Simulation summary

LAK with a full core hole on r²SCAN geometries predicts that an O atom (neighbours Zn at 1.95 Å (which has 4 O), Zn at 1.96 Å (5 O), In at 2.21 Å (6 O), In at 2.28 Å (6 O)) in amorphous InGaZnO4 of low density (5.53 g/cm³) (defect-free, quenched sample 8, 1 eV broadening, energy scale calibrated to ZnO's measured peak) (remark: not checked against measurements; a learned potential made the glass) has an O K-edge σ_abs at peak 1 of 2 of 0.97 Mb and an O K-edge XAS peak cross-section (peak 2 of 2) of 0.70 Mb.
DD-r²SCAN predicts that K on Ga's site in beta-Ga2O3 (space group C2/m) (on the Ga site with 6 O neighbours at a mean 2.00 Å, net spin 1 μB at charge +1 and 0 μB at charge 0) (remark: the same atoms are lower as another defect; such values missed their lab check) has an energy released on relaxing charge state +1 from the equilibrium geometry of charge state 0 to its own of 1.26 eV, a Huang–Rhys factor for lattice relaxation after the charge-state change 0 → +1, evaluated in charge state +1 of 32, a ħΩ (charge +1, +1/0 configuration coordinate) of 33 meV, an energy released on relaxing charge state 0 from the equilibrium geometry of charge state +1 to its own of 1.37 eV, a Huang–Rhys factor for lattice relaxation after the charge-state change +1 → 0, evaluated in charge state 0 of 31 and a ħΩ (charge 0, +1/0 configuration coordinate) of 40 meV.
r²SCAN+rVV10//rev-vdW-DF2 predicts that the reaction Ru(cyclo[CCHCHCHCH])(Cp)* → Ru(Cp)* + cyclo[CCHCHCHCH]* on Al/Ru-terminated RuAl(110) (remark: this method puts whole depositions too far uphill; an adsorbate's ring lies on the surface, and has nearly left its metal; the slab's lower magnetic state isn't used) has a reaction energy relative to isolated adsorbed species, without coadsorbate interactions of -0.13 eV.
HSE06//r²SCAN+rVV10 gives the reaction Cl(g) → Cl(surface) on initially bare 4H-SiC(11-20), after adsorbing 3.7 Cl per nm² (1.07 nm² cell) (remark: r2SCAN+rVV10 missed its lab check on metals) an average reaction energy from zero to this coverage of -3.41 eV.
HSE06-D3(BJ)//r²SCAN+rVV10 predicts that the etch step (*NH)SiF2(CH3) + H2O(g) → *NH2 + SiF2(CH3)(OH)(g) (H2O breaking the last Si-N back bond) on hydroxylated (101) face of α-cristobalite (SiO₂) bearing 4.9 Q³ silanols per nm² (cell area 1.63 nm²) (remark: not checked against measurements) has an E_ads of the reactant (negative if bound) of -0.66 eV, an E_rxn (non-interacting products minus non-interacting reactants) of -0.16 eV, a reaction energy from separated reactants to adsorbed products of -0.63 eV and an energy required to desorb the volatile reaction product of 0.47 eV.
r2SCAN predicts that N on B's site next to interstitial H in h-BN (space group P63/mmc) (at the measured lattice, charge 0, Cs symmetry, atom: the defect's N, with 2 N as neighbours) has a N-N-N bond angle of 114 deg.
r²SCAN on HSE06 geometries predicts that a Ni substitutional on Ti in antiferrodistortive TiSrO₃ (charge -1, spin 1/2, about C1 symmetry, nucleus: O with 1 Ni at 1.90 Å, 1 Ti at 1.99 Å and 4 Sr at 2.65 to 2.77 Å, 1.9 Å from the atom with the most spin) (remark: some of the distortion may be the host's own; in a test radical the isotropic part was over 25% off the all-electron value) has a ¹⁷O hyperfine coupling (Axx + Ayy + Azz)/3 of -9.90 MHz and an anisotropic part b of the ¹⁷O hyperfine interaction (A∥ = a_iso + 2b) of 3.39 MHz.
PBEsol on HSE06 geometries gives Lu on Hf's site next to Ta on Hf's site in monoclinic HfO2 (space group P21/c) (charge +1, spin 1/2, about C1 symmetry, nucleus: Hf with 7 O at 2.06 to 2.18 Å, 2.16 Å from the atom with the most spin) (remark: the isotropic part lacks core polarization) an A_iso(¹⁷⁷Hf) of -11.8 MHz and a ¹⁷⁷Hf anisotropic hyperfine parameter b (A∥ = a + 2b) of -0.31 MHz.